crystal, case, method, remark, result
activated complex through which Rh(CH₂CHCH₂)₃ and AlH(CH₃)₂ exchange ligands in the gas phase to form RhH(CH₂CHCH₂)₂ and Al(CH₂CHCH₂)(CH₃)₂, "2-step reaction in the singlet state, step 2", ωB97X-D3(BJ), -, Al–C distance (bond formed in the reaction) 2.03 angstrom; bond order (Mayer) of the Al–C bond formed on going from reactants to products 1.07
homogeneous gas reaction in which Al(CH₃)₂Cl and SiCl₄ swap ligands to yield Al(CH₃)Cl₂ and SiCl₃CH₃, -, ωB97X-D3(BJ), -, internuclear separation of the reacting Al–C bond in the first reactant 1.94 angstrom; Al–C Mayer bond order in the first reactant (reacting bond) 1.10; first reactant's Hirshfeld charge on aluminum 0.58 e; length of the reacting Si–Cl bond in the second reactant 2.02 angstrom; Mayer's bond order for the reacting silicon-chlorine bond in the second-listed reactant 1.25; Hirshfeld atomic charge q(Si) in the second reactant 0.34 e
gaseous Al(C2H5)2(hfac), hfac: hexafluoroacetylacetonate, PBE0-D3(BJ), -, aluminum-carbon bond length (central atom to ligand atom) 1.953 angstrom; aluminum-oxygen bond length (central atom to ligand atom) 1.878 angstrom; IAO atomic charge at the Al centre 1.21 e; partial atomic charge of the central Al by Bader partitioning 2.40 e
transition state of the gas-phase ligand exchange CoCp(CO)2 + AlH3 → CoH(CO)2 + AlH2Cp, "2-step reaction in the singlet state, step 2", ωB97X-D3(BJ), -, Al–C distance (bond formed in the reaction) 2.08 angstrom; bond order (Mayer) of the Al–C bond formed on going from reactants to products 0.86
intermediate of the gas-phase ligand exchange Pt(CH3)2(cod) + AlH3 → PtH(CH3)(cod) + AlH2(CH3), "singlet, with both the old and the new bonds; cod: 1,5-cyclooctadiene", ωB97X-D3(BJ), -, Al–C distance (bond formed in the reaction) 2.07 angstrom; bond order (Mayer) of the Al–C bond formed on going from reactants to products 0.73
the transition state of the gas-phase ligand exchange Pt(CH3)3Cp + AlH3 → PtH(CH3)2Cp + AlH2(CH3), "singlet path, step 1 of 2", ωB97X-D3(BJ), -, Al–C distance (bond formed in the reaction) 2.37 angstrom; bond order (Mayer) of the Al–C bond formed on going from reactants to products 0.31
gaseous Al(tBu)2⁺, "singlet, cation of: bis(tert-butyl)aluminium", ωB97X-D3(BJ), -, center-to-ligand Al-C separation 1.937 angstrom; angle C-Al-C 179 deg
gaseous AlEt3(py), py: pyridine, PBE0-D3(BJ), -, d_Al-C (central atom-ligand bond) 1.989 angstrom; d_Al-N (central atom-ligand bond) 2.048 angstrom; IAO atomic charge at the Al centre 1.01 e; QTAIM atomic charge q(Al) at the central atom 2.34 e
gaseous AlH(CH3)2, -, PBE0-D3(BJ), -, aluminum-carbon bond length (central atom to ligand atom) 1.953 angstrom; aluminum-hydrogen bond length (central atom to ligand atom) 1.594 angstrom; IAO atomic charge at the Al centre 1.03 e; partial atomic charge of the central Al by Bader partitioning 2.27 e
gaseous AlMe(OEt)⁺, "singlet, cation of: ethoxo(methyl)aluminium", ωB97X-D3(BJ), -, center-to-ligand Al-C separation 1.902 angstrom; Al–O distance 1.598 angstrom; bond angle ∠(C–Al–O) 179 deg
gas-phase reaction Al(CH3CH(CH3)O)(CH3)2 + cyclo[OSiH2OSiH2] → Al(OSiH2OSiH2CH3)(CH3CH(CH3)O)(CH3), second reactant: a molecular model of a siloxane ring of two Si; surface modeled: silica, ωB97X-D3(BJ), "the new group bends back onto the metal, which a surface may not allow", "internuclear distance R(Al-C) of the ruptured bond in the reaction product 4.10 angstrom; MBO of the broken Al–C bond in the product 0.00; r_Al–O (new bond, product geometry) 1.72 angstrom; Mayer bond order (MBO) of the newly formed Al–O bond in the product 1.03; r_Si–C (new bond, product geometry) 1.85 angstrom; Mayer bond order (MBO) of the newly formed Si–C bond in the product 1.17"
gaseous AlMe2(hfac), name: (hexafluoroacetylacetonato)dimethylaluminium, ωB97X-D3(BJ), -, center-to-ligand Al-C separation 1.944 angstrom; center-to-ligand Al-O separation 1.879 angstrom; angle C-Al-C 126 deg; bond angle ∠(C–Al–O) 108 deg; angle O-Al-O 92 deg
reactant complex of the gas-phase ligand exchange Ru(dmpd)2 + Al(CH3)3 → Ru(dmpd)(CH3) + Al(dmpd)(CH3)2, "singlet; dmpd: 2,4-dimethylpentadienyl", ωB97X-D3(BJ), -, Al–C distance (bond formed in the reaction) 2.64 angstrom; bond order (Mayer) of the Al–C bond formed on going from reactants to products 0.16
gas-phase reaction Al(CH3CH(CH3)O)(CH3)2 + SiH(OSiH3)3 → AlH(CH3CH(CH3)O)(CH3) + Si(CH3)(OSiH3)3, second reactant: a molecular model of a hydride; surface modeled: silica, ωB97X-D3(BJ), -, internuclear separation of the reacting Al–C bond in the first reactant 1.95 angstrom; Al–C Mayer bond order in the first reactant (reacting bond) 1.08; first reactant's Hirshfeld charge on aluminum 0.61 e; length of the reacting Si–H bond in the second reactant 1.47 angstrom; Mayer's bond order for the reacting silicon-hydrogen bond in the second-listed reactant 0.97; Hirshfeld atomic charge of Si at the reaction center in reactant 2 0.56 e
gaseous AlMe(OiPr), name: isopropoxo(methyl)aluminium, ωB97X-D3(BJ), -, center-to-ligand Al-C separation 1.964 angstrom; Al–O distance 1.698 angstrom; bond angle ∠(C–Al–O) 115 deg
ligand-exchange intermediate for AlH(CH₃)₂(g) + AlCl₃(g) → AlH(CH₃)Cl(g) + Al(CH₃)Cl₂(g), "total spin 0, having both the existing and the new bonds", ωB97X-D3(BJ), -, scissile Al–C bond distance 2.16 angstrom; Al–C Mayer BO (bond cleaved in the reaction) 0.53; scissile Al–Cl bond distance 2.23 angstrom; Al–Cl Mayer BO (bond cleaved in the reaction) 0.73; Al–Cl distance (bond formed in the reaction) 2.31 angstrom; bond order (Mayer) of the Al–Cl bond formed on going from reactants to products 0.60
pre-reaction complex in the gas-phase reaction of Al(CH₃)₃ with Si(OCH₃)(OSiH₃)₃ to give Al(OSi(OSiH₃)₃)(CH₃)₂ and C₂H₆, singlet; second reactant: a molecular model of a methoxy group; surface modeled: silica, ωB97X-D3(BJ), -, scissile Al–C bond distance 1.98 angstrom; Al–C Mayer BO (bond cleaved in the reaction) 1.08; scissile C–O bond distance 1.45 angstrom; C–O Mayer BO (bond cleaved in the reaction) 0.82; Al–O distance (bond formed in the reaction) 2.01 angstrom; bond order (Mayer) of the Al–O bond formed on going from reactants to products 0.38
product complex of the gas-phase ligand exchange Ir(EtCp)(chd) + Al(CH3)3 → Ir(CH3)(chd) + Al(EtCp)(CH3)2, "singlet; chd: 1,3-cyclohexadiene", ωB97X-D3(BJ), -, Al–C distance (bond formed in the reaction) 2.18 angstrom; bond order (Mayer) of the Al–C bond formed on going from reactants to products 0.70
homogeneous gas reaction in which AlCl₃ and Al(C₂H₅)₃ swap ligands to yield Al(C₂H₅)Cl₂ and Al(C₂H₅)₂Cl, -, ωB97X-D3(BJ), -, "length of the newly formed Al–C bond in the first product 1.93 angstrom; first-product Mayer bond order for the newly created Al–C bond 1.09; first product's Hirshfeld charge on aluminum 0.55 e; Al-Cl distance (new bond, second product) 2.11 angstrom; Mayer's bond order for the new aluminum-chlorine bond in the second-listed product 1.14; partial atomic charge of aluminum in the second product (Hirshfeld method) 0.56 e"
gaseous AlMe(OH)2⁻, "doublet, anion of: dihydroxo(methyl)aluminium", ωB97X-D3(BJ), the ion is at best metastable, Al–C distance 1.992 angstrom; distance from the Al centre to the nearest ligand O atom 1.763 angstrom; longest Al–O distance from the central atom to a ligand 1.769 angstrom; minimum bond angle θ(C–Al–O) 109 deg; max. bond angle C-Al-O 116 deg; angle O-Al-O 111 deg
product complex of the gas-phase ligand exchange Ir(C2H4)2Cp + Al(CH3)3 → Ir(C2H4)2(CH3) + Al(CH3)2Cp, S = 0, ωB97X-D3(BJ), -, Al–C distance (bond formed in the reaction) 2.29 angstrom; bond order (Mayer) of the Al–C bond formed on going from reactants to products 0.53
the reactant complex of the gas-phase reaction Al(CH3CH(CH3)O)(CH3)2 + HOSiH2OSiH2OH → Al(OSiH2OSiH2OH)(CH3CH(CH3)O)(CH3) + CH4, singlet; path: direct proton transfer from the second OH; second reactant: a molecular model of a pair of neighbouring silanols; surface modeled: silica, ωB97X-D3(BJ), -, scissile Al–C bond distance 1.96 angstrom; Al–C Mayer BO (bond cleaved in the reaction) 1.10; H-O distance (shorter bond that the reaction breaks) 0.96 Å; H-O Mayer bond order (shorter bond that the reaction breaks) 0.94; H-O distance (longer bond that the reaction breaks) 0.98 Å; H-O Mayer bond order (longer bond that the reaction breaks) 0.89
the gas-phase protolysis Al(CH3)3 + HI → Al(CH3)2I + CH4, -, ωB97X-D3(BJ), -, internuclear separation of the reacting Al–C bond in the first reactant 1.96 angstrom; Al–C Mayer bond order in the first reactant (reacting bond) 1.05; first reactant's Hirshfeld charge on aluminum 0.59 e; length of the reacting H–I bond in the second reactant 1.61 angstrom; Mayer's bond order for the reacting hydrogen-iodine bond in the second-listed reactant 0.99
gaseous AlMe2(NSi2H6)⁺, "doublet, cation of: (disilylamido)dimethylaluminium", ωB97X-D3(BJ), -, center-to-ligand Al-C separation 1.925 angstrom; Al–N distance 1.915 angstrom; angle C-Al-C 141 deg; bond angle ∠(C–Al–N) 109 deg
gas-phase reaction Al(CH3CH(CH3)O)(CH3)2 + SiH(OSiH3)3 → Al(Si(OSiH3)3)(CH3CH(CH3)O)(CH3) + CH4, second reactant: a molecular model of a hydride; surface modeled: silica, ωB97X-D3(BJ), -, internuclear separation of the reacting Al–C bond in the first reactant 1.95 angstrom; Al–C Mayer bond order in the first reactant (reacting bond) 1.08; first reactant's Hirshfeld charge on aluminum 0.61 e; length of the reacting H–Si bond in the second reactant 1.47 angstrom; Mayer's bond order for the reacting hydrogen-silicon bond in the second-listed reactant 0.97
gaseous AlEt2Cl, name: chlorodiethylaluminium, ωB97X-D3(BJ), -, center-to-ligand Al-C separation 1.946 angstrom; Al–Cl distance 2.113 angstrom; angle C-Al-C 125 deg; bond angle ∠(C–Al–Cl) 117 deg
gaseous AlMe2⁺, "singlet, cation of: dimethylaluminium", ωB97X-D3(BJ), -, center-to-ligand Al-C separation 1.903 angstrom; angle C-Al-C 180 deg
product complex of the gas-phase ligand exchange Al(CH3CH(CH3)O)(CH3)2 + Zn(C2H5)2 → Al(CH3CH(CH3)O)(C2H5)(CH3) + Zn(C2H5)(CH3), S = 0, ωB97X-D3(BJ), -, scissile Al–C bond distance 2.15 angstrom; Al–C Mayer BO (bond cleaved in the reaction) 0.57; scissile Zn–C bond distance 3.55 angstrom; Zn–C Mayer BO (bond cleaved in the reaction) 0.00; Al–C distance (bond formed in the reaction) 1.97 angstrom; bond order (Mayer) of the Al–C bond formed on going from reactants to products 1.02
the gas-phase ligand exchange Al(CH3CH(CH3)O)(CH3)2 + SiH2Cl2 → Al(CH3CH(CH3)O)(CH3)Cl + SiH2ClCH3, -, ωB97X-D3(BJ), -, internuclear separation of the reacting Al–C bond in the first reactant 1.95 angstrom; Al–C Mayer bond order in the first reactant (reacting bond) 1.08; first reactant's Hirshfeld charge on aluminum 0.61 e; length of the reacting Si–Cl bond in the second reactant 2.04 angstrom; Mayer's bond order for the reacting silicon-chlorine bond in the second-listed reactant 1.18; Hirshfeld atomic charge q(Si) in the second reactant 0.35 e
reactant complex of the gas-phase ligand exchange Rh(cod)Cp + AlH3 → RhH(cod) + AlH2Cp, "singlet; cod: 1,5-cyclooctadiene", ωB97X-D3(BJ), -, Al–C distance (bond formed in the reaction) 2.85 angstrom; bond order (Mayer) of the Al–C bond formed on going from reactants to products 0.09
gas-phase Ga(C₂H₅)₃ + AlCl₃ ligand-exchange product complex before dissociation into Ga(C₂H₅)₂Cl and Al(C₂H₅)Cl₂, S = 0, ωB97X-D3(BJ), -, Al–C distance (bond formed in the reaction) 1.93 angstrom; bond order (Mayer) of the Al–C bond formed on going from reactants to products 1.08
gas-phase silyl group transfer between Al(CH₃)₃ and Si₂H₆ producing Al(SiH₃)(CH₃)₂ and SiH₃CH₃, -, ωB97X-D3(BJ), -, internuclear separation of the reacting Al–C bond in the first reactant 1.96 angstrom; Al–C Mayer bond order in the first reactant (reacting bond) 1.05; first reactant's Hirshfeld charge on aluminum 0.59 e; interatomic distance of the second reactant's Si–Si bond involved in the reaction 2.33 angstrom; MBO of the reacting Si–Si bond in reactant 2 0.95; Hirshfeld atomic charge of Si at the reaction center in reactant 2 0.2 e